When W2MoGeSi5 in #8 (+2% biaxial strain parallel to (001)) is calculated with r²SCAN, the density of electronic states g(E) within roughly 0.2 eV on either side of the Fermi level is 0.085 states/eV per atom, the energy relative to the unstrained structure is 18.17 meV atom⁻¹ and the mean in-plane normal stress in the tension-positive convention is 10.16 GPa.
We ran PBEsol on TlP in Pm-3m and found that its mass density is 9.209 g/cc, its nearest-neighbor distance averaged over all atoms is 3.021 Å, its lattice parameter a is 3.488 Å and its avg. NN distance at the P site (8 neighbors) is 3.021 Å.
We ran WC on GaP in R-3m and found that its calculated VBM–CBM gap is 0.68 eV. In experiments on GaP (zincblende, F-43m), the band gap is 2.25 eV (indirect).
When BTaC2 in #156 is calculated with PBEsol, the atomic volume is 10.1 Å³/atom.
We ran PBEsol+D3 on Al3SbAs2 in P3m1 (-3% biaxial strain in the (0001) plane) and found that its energy relative to the unstrained structure is 20.75 meV atom⁻¹ and its mean in-plane normal stress in the tension-positive convention is -4.640 GPa.
We ran LDA+U on Li2TaAsO6 in #148 and found that its effective mass of electrons is 0.69 m0.
We ran PBEsol on ScInSi2O7 in #5 (+2% biaxial strain parallel to (001)) and found that its energy relative to the unstrained structure is 5.980 meV atom⁻¹ and its mean in-plane normal stress in the tension-positive convention is 4.184 GPa.
When Mg2ZnO3 in #164 ((11-20)-plane biaxial strain: +1%, cell clamped out of plane) is calculated with SCAN, the effective mass of electrons is 0.32 m0.
We ran HSE06@PBE on ZrSiO4 in #166 (P = 2 GPa) and found that its calculated E_g (direct) is 5.409 eV.
When HfSn3O8 in #47 (P = 6 GPa) is calculated with r²SCAN, the effective mass of electrons is 0.23 m0.
We ran LDA on ScAlO3 in #155 (using the ScGaO3 cell parameters) and found that its calculated E_g (direct) is 4.241 eV.
We ran PET-OMat-S+D3(BJ) (machine-learned potential) on SnGe5N8 in R-3m and found that its formation energy from the elements is -0.07 eV atom⁻¹.
We ran PBEsol on PbSiF6 in R-3 and found that its atomic volume is 13.3 Å³/atom.
We ran PBEsol on ordered CdS0.625Se0.375 in #156 and found that its calculated VBM–CBM gap is 0.56 eV.
We ran Stillinger-Weber (force field) on Cd4Zn2S5Te in #156 (P = 1 GPa) (remark: without LO-TO splitting) and found that its highest Γ-point phonon frequency is 446 1/cm.
We ran r²SCAN on Ti2Mo2CN in #119 (-1.2% biaxial strain parallel to (100)) and found that its calculated VBM–CBM gap is 0.00 eV.